DFT results

formula & symmetry & system & method & remark & result \\
\hline
polar orthorhombic (Pca21) HfO2 with Ce on 6.25% of the cation sites & - & (001) film at -2% biaxial strain, one quasi-random Hf30Ce2O64 cell, lowest unconstrained path found for polarization reversal in 32 formula units & LDA & not checked against measurements; the path passes a structure below both polar states & energy barrier for polarization reversal 37.6 meV per formula unit \\
wurtzite Al0.67Sc0.33N(0001) film sandwiched between Si-terminated NiSi2(111) electrodes under short-circuit conditions & - & 8 cation planes thick, ordered alloy with zigzag chains of the rarer cation, fluorite-type NiSi2 strained to fit the film, abrupt single-domain model, polarized from bottom to top, with one N moved from the film's outermost layer into the electrode at the bottom interface, one per 83 Å², neutral cell & PBEsol on r²SCAN+rVV10 geometries & not checked against measurements; an electrode reconstructed; the defect is spread over several sites & net energy of relocating that N atom into the electrode 2.45 eV \\
amorphous SiO2 film surface with an areal OH density of 4.1/nm² & - & reaction O-H* + HfCp(OMe)3 → O-Hf(C5H5)(OMe)2* + MeOH (HfCp(OMe)3 = (cyclopentadienyl)trimethoxohafnium) at a full inhibitor layer of (dimethylamino)trimethylsilane (bound by SiMe3(NMe2) + H* → SiC3H9* + C2H7N; 2.8 per nm²), 1.45 nm² cell & rev-vdW-DF2//r²SCAN+rVV10 & not checked against measurements; one patch of a glass that a learned potential made; the slab has a lower form & transition-state energy referenced to the reactants at infinite separation 0.89 eV; reaction barrier from the adsorbed state 1.47 eV; transition-state destabilization by the inhibitor (positive if raised), inhibited minus uninhibited surface at their respective best sites 1.89 eV; reaction energy to the adsorbed products, relative to the separated reactants 0.82 eV; reaction energy including product desorption, relative to the separated reactants 1.04 eV \\
amorphous indium gallium zinc oxide with an atomic ratio of In:Ga:Zn = 3:1:2 & - & In atom (bonded to 5 O and 1 H; to 6 O without the defect; 2.34 Å from the defect) at an O vacancy holding one H (charge +1; as H on metal; the missing O was bonded to 4 In; nearest metals In at 2.0 Å, In at 2.3 Å, In at 2.4 Å, In at 2.4 Å and In at 3.4 Å) & r²SCAN & such values missed their lab check, which had only other elements; a learned potential made the glass; the structure isn't a minimum in HSE06; includes a lasting rearrangement of the glass & ¹¹⁵In nuclear quadrupole coupling constant (C_Q) 151 MHz; asymmetry parameter η of the electric field gradient tensor 0.42 \\
chlorinated monoclinic HfO2(-111), with 2.3 terminal Cl and 6.9 bridging Cl per nm² & - & one impact of a neutral 25 eV Ar atom, incident along the normal, aimed at a point 0.1 Å from the highest Hf atom, on a line that passes 0.10 Å from Hf at the top and 1.27 Å from O 1.5 Å below the top, slab at 0 K, depths below the host's highest atom, negative above it & r²SCAN molecular dynamics & one trajectory, not a mean & Ek(projectile) at t = 36.7 fs 0.82 eV; Ek(projectile) at t = 48.8 fs 8.26 eV; Ek(projectile) at t = 58.9 fs 8.96 eV; Ek(projectile) at t = 68.7 fs 9.16 eV; Ek(projectile) at t = 88.2 fs 9.24 eV; Ek(projectile) at t = 98 fs 9.24 eV \\
an adlayer of CH2CHCHCH2 on Ir(111) & - & 1.03 nm² cell & optB88-vdW//rev-vdW-DF2 & - & coverage-averaged adsorption energy at 1.0/nm², per adsorbate, negative when stable -2.30 eV; coverage-averaged adsorption energy at 1.9/nm², per adsorbate, negative when stable -2.21 eV; coverage-averaged adsorption energy at 2.9/nm², per adsorbate, negative when stable -2.14 eV; coverage-averaged adsorption energy at 3.9/nm², per adsorbate, negative when stable -1.81 eV \\
H-adsorbed TiN(100) (θ = 2.8 H/nm², initially adsorbate-free surface) & - & reaction H(g) → H(surface), 0.71 nm² cell & r²SCAN+rVV10 & not checked against measurements & average reaction energy from zero to this coverage -2.17 eV \\
polar orthorhombic (Pca2_1) Hf0.5Zr0.5O2, Al on 6.25% of cation sites, Y on 6.25% of cation sites, compensating O vacancies on 3.12% of O sites & - & stress-free, one quasi-random Hf14Zr14Al2Y2O62 cell, single domain, axis 1 the long one and 3 along the polarization as counted from fluorite & PBEsol & not checked against measurements & d33,f piezo coefficient of a clamped thin film (c-axis direction) -5.82 pm/V \\
clean Si(001)-2×1 with rebonded SB steps & - & reaction SiH2Cl2(g) → SiHCl2* + H* (dissociative adsorption) at the two atoms of the upper terrace's last dimer (bare Si and bare Si), 4.73 nm² cell & HSE06-D3(BJ)//r²SCAN+rVV10 & r2SCAN+rVV10 missed its lab check on barriers; the steps were kept buckled, though a level form with spins is lower in some methods & energy barrier measured from the adsorbed state 0.39 eV; apparent barrier referenced to separated reactants -0.32 eV; reverse activation energy 2.04 eV; energetic span δE, max(Ej − Ei) with state j after state i 0.39 eV \\
cluster of 3 Pt atoms on Cu(100) & - & lowest form found, unreacted with the surface & PBEsol & the same calculation in r2SCAN+rVV10 missed its lab check; the program warned about an electronic state & per-atom atomisation energy of the adsorbed cluster into gas-phase atoms, leaving the clean slab 5.94 eV \\
Al,Ce-codoped t-ZrO2 (P42/nmc) with 6.25% Al and 3.12% Ce on the cation sublattice and 1.56% of O sites vacant for charge compensation & - & stress-free, one quasi-random Zr29Al2CeO63 cell & r²SCAN+rVV10 & this method missed its lab check & relative energy with respect to the ferroelectric Pca2_1 phase -29.1 meV per formula unit \\
second transition state in the aqueous cleavage of the Si-N bond of Si(OH)3-NH2 (a cluster model of silicon nitride) by H3PO4 with H3O⁺ & - & 3 further explicit waters, etchant at 1 mol/L, its parts already together, associative path; at this point: Si-N breaks and H transfer & ωB97M-V/SMD//B3LYP-D4 & - & Si–N(leaving group) Wiberg bond index 0.06; IAO charge on the central Si atom 1.95 e; charge of the departing N atom in the intrinsic atomic orbital basis -0.87 e \\
slab model of the monoclinic Hf0.5Zr0.5O2 (101) surface (P21/c, free-standing, 12 cation layers) & - & Hf and Zr in alternate planes, bare & r²SCAN+rVV10 & this method missed its lab check & bulk-referenced out-of-plane strain between cation planes 1 and 2 (labeled from the surface, two-face average) -25.5 %; bulk-referenced out-of-plane strain between cation planes 2 and 3 (labeled from the surface, two-face average) 15.9 %; bulk-referenced out-of-plane strain between cation planes 3 and 4 (labeled from the surface, two-face average) -3.5 %; bulk-referenced out-of-plane strain between cation planes 4 and 5 (labeled from the surface, two-face average) 1.8 %; bulk-referenced out-of-plane strain between cation planes 5 and 6 (labeled from the surface, two-face average) -0.4 %; bulk-referenced out-of-plane strain between cation planes 6 and 7 (labeled from the surface, two-face average) 0.7 % \\
180° domain boundary on (21-30) in wurtzite AlN & - & an IDB* with a kink every 2½ cells, whose step moves those kinks & r²SCAN+rVV10 & - & mean Al bond length in the bulk-like region of a domain 1.889 Å; mean bond distance around Al atoms at the domain wall 1.883 Å; average Al bond length in the activated state for wall propagation 1.879 Å \\
bulk SrF2 & Fm-3m & etch reaction SrF2(s) + H2(g) → SrHF(g) + HF(g) & r²SCAN+rVV10 & - & overall reaction energy per removed atom 6.91 eV \\
gas-phase reaction Ta(NEt)(OtBu)3 → Ta(NEt)(OH)(OtBu)2 + Me2C=CH2 & - & - & transition-state theory on r²SCAN-D4//PBE0-D3(BJ) & not checked against measurements & log10 of the high-pressure-limit rate constant in s⁻¹ at 200 °C -9.9; log10 of the high-pressure-limit rate constant in s⁻¹ at 300 °C -5.7; log10 of the high-pressure-limit rate constant in s⁻¹ at 400 °C -2.8 \\